Simulation summary

| formula | symmetry | case | method | result |
|---|---|---|---|---|
| F4MgPd | Cmmm, #65 | (010) facet, 10.0 Å thick | PBEsol | surface energy σ 0.3 J m-2 |
| InGaAl2P4 | I-4 | Cd substituting for Al (site 2 of 2), 1 in 10 | r2SCAN | lattice parameter a 5.601 angstrom; cell length c 11.15 angstrom; average distance from the dopant site to its 4 nearest neighbors 2.537 angstrom; relative change in mean atomic volume 1.019 % |